Simulation summary

C15H11N3O6 (P-1); r²SCAN+rVV10; me* at 5° from the (100) plane normal: 23 m_0